Calculated properties

According to PBEsol ΔSCF on r2SCAN+rVV10 geometries, a surface Si atom (bonded to Cl and Si, and to 2 F of the adsorbate; 0.1 Å above the adsorbate-free surface's top heavy atom) beside reacted ClF3 (split into Cl (on Si) and 3 × F (on Si)) on Si(100)-(2×1):Cl with Cl–Si–Si–Cl dimers (coverage 0.85 per nm²) (remark: other products may be lower) has a Si 2p3/2 core-electron binding energy (CEBE) from the adsorbate-free substrate's vacuum level on a scale anchored to one measured line of 107.95 eV and a Si 2p3/2 relative binding energy (substrate line set to zero) of 2.94 eV.

According to HSE06 ΔSCF on r2SCAN+rVV10 geometries, a Si atom (in H3O3Si; bonded to 2 H and O, and to O of the surface) of the adsorbed product of the step O-SiH3* + O3 → O-SiH2(OOOH)* (earlier: SiH3(NiPr2) binds at O-H and loses NiPr2 as HNiPr2) on (101) face of alpha-cristobalite SiO$_2$ carrying 4.9 hydroxyls per square nanometre as single silanols (coverage 0.61 per nm²) (remark: its lab check passed, but had no case like this; the product may have lower forms) has a Si 2p3/2 core-electron binding energy (CEBE) from the adsorbate-free substrate's vacuum level on a scale anchored to one measured line of 107.89 eV and a Si 2p3/2 relative binding energy (substrate line set to zero) of -0.80 eV.